crystal  symmetry  functional  remark  ΔH_mix relative to BiInS3 (Cmc21) and GaInS3 (Cmc21) [meV atom⁻¹]
In2BiGaS6  Cm  HSE06+D3(BJ)  doubtful: the cell and its end members may not have kept one structure  74.16